Calculated properties

Calculations on dissociation of adsorbed CH into C* and H* on Rh(111) with rev-vdW-DF2 yield a length of the breaking C-H bond in the transition state of 1.61 Å, a rigid-slab imaginary frequency at the first-order saddle point, given as a positive number of 853 cm^-1, a Q_ads^TS (Bader, net) of -0.34 e and an E_ZPE(TS) − E_ZPE(IS) of -0.13 eV.
Calculations on the reaction Ir(acac)2* → Ir(CH3C(O)CC(CH3)O)(acac)* + H* on Ir(111) (acac: acetylacetonate) with rev-vdW-DF2 yield a length of the breaking C-H bond in the transition state of 1.50 Å, a rigid-slab imaginary frequency at the first-order saddle point, given as a positive number of 874 cm^-1, a Q_ads^TS (Bader, net) of -0.31 e and an E_ZPE(TS) − E_ZPE(IS) of -0.24 eV.
With rev-vdW-DF2, we obtain for CH3C(O)CCHC(CCH)CH(CH)CH2* dissociation to CH3C(O)CCHC(CCH)CH(C)CH2* + H* at the (10-15) surface of ruthenium a length of the breaking C-H bond in the transition state of 1.59 Å, a rigid-slab imaginary frequency at the first-order saddle point, given as a positive number of 751 cm^-1, a Q_ads^TS (Bader, net) of -1.81 e and an E_ZPE(TS) − E_ZPE(IS) of -0.11 eV.
With rev-vdW-DF2, we obtain for CH3CCCCH* dissociation to CH2CCCCH* + H* at the (110) surface of molybdenum a length of the breaking C-H bond in the transition state of 1.58 Å, a rigid-slab imaginary frequency at the first-order saddle point, given as a positive number of 1002 cm^-1, a Q_ads^TS (Bader, net) of -2.07 e and an E_ZPE(TS) − E_ZPE(IS) of -0.16 eV.